Relaxed structures from a DFT study of the reaction Ge* + TiCl4(g) → [1 Ti in Ge's place]* + GeCl4(g) at a top Ge atom (originally bonded to 5 O) on bare rutile GeO2(110)

They can include metastable forms and reference structures, such as a clean host or a free molecule. Learned potentials proposed many of the starting structures, and made any amorphous part.

A slab (Ge63O128Ti), relaxed in r2SCAN+rVV10 with the first 96 atoms held:
192
Lattice="13.0533 0 0 -5.9274 10.9367 0 0 0 32.5" pbc="T T F"
O 6.525 0 6
O 9.047 1.367 6
O 11.57 2.734 6
O 1.039 4.101 6
O 3.561 5.469 6
O 6.084 6.836 6
O 8.606 8.203 6
O -1.925 9.57 6
Ge 7.786 0.684 7.066
Ge 10.309 2.051 7.066
Ge -0.222 3.418 7.066
Ge 2.3 4.785 7.066
Ge 4.822 6.152 7.066
Ge 7.345 7.519 7.066
Ge -3.186 8.886 7.066
Ge -0.664 10.253 7.066
O 11.24 0.332 7.162
O 4.332 1.034 7.163
O 0.709 1.699 7.162
O 6.855 2.402 7.163
O 3.231 3.066 7.162
O 9.377 3.769 7.163
O 5.753 4.434 7.162
O -1.154 5.136 7.163
O 8.276 5.801 7.162
O 1.369 6.503 7.163
O -2.255 7.168 7.162
O 3.891 7.87 7.163
O 0.267 8.535 7.162
O 6.414 9.237 7.163
O 2.79 9.902 7.162
O -4.117 10.604 7.163
Ge 13.052 0 7.459
Ge 2.521 1.367 7.459
Ge 5.043 2.734 7.459
Ge 7.566 4.101 7.459
Ge 10.088 5.468 7.459
Ge -0.443 6.835 7.459
Ge 2.079 8.203 7.459
Ge 4.602 9.57 7.459
O 6.525 0 8.44
O 9.047 1.367 8.44
O 11.569 2.734 8.44
O 1.038 4.101 8.44
O 3.561 5.468 8.44
O 6.083 6.835 8.44
O 8.606 8.202 8.44
O -1.925 9.569 8.44
O 13.051 0 9.256
O 2.52 1.367 9.256
O 5.043 2.734 9.256
O 7.565 4.101 9.256
O 10.087 5.468 9.256
O -0.444 6.836 9.256
O 2.079 8.203 9.256
O 4.601 9.57 9.256
Ge 6.524 0 10.282
Ge 9.046 1.367 10.282
Ge 11.569 2.734 10.282
Ge 1.038 4.101 10.282
Ge 3.56 5.468 10.282
Ge 6.083 6.835 10.282
Ge 8.605 8.202 10.282
Ge -1.926 9.569 10.282
O 4.682 0.388 10.39
O 10.889 0.978 10.391
O 7.204 1.756 10.39
O 0.358 2.345 10.391
O 9.727 3.123 10.39
O 2.88 3.713 10.391
O -0.804 4.49 10.39
O 5.403 5.08 10.391
O 1.718 5.857 10.39
O 7.925 6.447 10.391
O 4.241 7.224 10.39
O -2.606 7.814 10.391
O 6.763 8.591 10.39
O -0.083 9.181 10.391
O -3.768 9.958 10.39
O 2.439 10.548 10.391
Ge 1.259 0.683 10.512
Ge 3.781 2.051 10.512
Ge 6.304 3.418 10.512
Ge 8.826 4.785 10.512
Ge -1.705 6.152 10.512
Ge 0.818 7.519 10.512
Ge 3.34 8.886 10.512
Ge 5.862 10.253 10.512
O 13.051 0 11.677
O 2.52 1.367 11.677
O 5.043 2.734 11.677
O 7.565 4.101 11.677
O 10.087 5.468 11.677
O -0.444 6.835 11.677
O 2.079 8.202 11.677
O 4.601 9.569 11.677
O 6.527 0.002 12.25
O 11.566 2.733 12.25
O 1.036 4.1 12.248
O 3.555 5.466 12.244
O 6.083 6.836 12.249
O -4.443 8.206 12.244
O -1.924 9.571 12.248
O 9.046 1.368 12.251
Ge 7.786 0.684 13.415
Ge 10.307 2.05 13.415
Ge -0.226 3.417 13.412
Ge 2.294 4.782 13.414
Ge 4.812 6.147 13.4
Ge 7.354 7.525 13.4
Ge -3.182 8.889 13.414
Ge -0.662 10.255 13.412
O 11.21 0.383 13.539
O 4.363 0.98 13.534
O 0.677 1.755 13.533
O 6.884 2.351 13.54
O 3.199 3.122 13.533
O 9.403 3.717 13.54
O 5.719 4.496 13.536
O -1.125 5.08 13.534
O 8.242 5.864 13.536
O 1.397 6.447 13.534
O -2.285 7.224 13.533
O 3.924 7.808 13.537
O 0.237 8.592 13.533
O 6.447 9.175 13.537
O 2.763 9.954 13.539
O -4.087 10.55 13.534
Ge 0 0.001 13.648
Ge 2.52 1.368 13.646
Ge 5.04 2.734 13.648
Ge 7.563 4.105 13.65
Ge -2.965 5.47 13.648
Ge -0.444 6.836 13.646
Ge 2.077 8.201 13.648
Ge 4.603 9.567 13.65
O 6.529 0.002 14.67
O 9.047 1.367 14.669
O 11.564 2.732 14.67
O 1.032 4.098 14.666
O 3.551 5.463 14.666
O 6.083 6.834 14.68
O -4.439 8.207 14.667
O -1.919 9.573 14.667
O 0.001 0.006 15.488
O 2.519 1.369 15.486
O 5.038 2.73 15.488
O 7.546 4.136 15.491
O -2.961 5.469 15.487
O -0.445 6.837 15.486
O 2.072 8.203 15.488
O 4.617 9.539 15.491
Ge 6.532 0.005 16.466
Ge 9.046 1.366 16.466
Ge 11.56 2.73 16.466
Ge 1.02 4.092 16.463
Ge 3.523 5.45 16.467
Ti 6.085 6.83 16.493
Ge -4.413 8.224 16.467
Ge -1.909 9.579 16.463
O 4.721 0.336 16.757
O 10.853 1.03 16.763
O 7.239 1.705 16.761
O 0.317 2.399 16.758
O 9.749 3.066 16.761
O 2.823 3.754 16.762
O -0.782 4.428 16.756
O 5.301 5.09 16.79
O 1.72 5.788 16.761
O 7.971 6.538 16.791
O 4.196 7.135 16.788
O -2.611 7.884 16.763
O 6.86 8.579 16.788
O -0.106 9.244 16.758
O -3.713 9.919 16.761
O 2.415 10.605 16.763
Ge 1.26 0.688 16.864
Ge 3.777 2.047 16.863
Ge 6.285 3.419 16.869
Ge 8.833 4.8 16.869
Ge -1.701 6.152 16.863
Ge 0.811 7.519 16.864
Ge 3.332 8.869 16.869
Ge 5.879 10.249 16.869
O -0.006 0.03 17.937
O 2.519 1.367 17.931
O 5.044 2.702 17.937
O 7.548 4.13 17.923
O -2.942 5.447 17.937
O -0.445 6.836 17.931
O 2.054 8.221 17.937
O 4.615 9.542 17.923
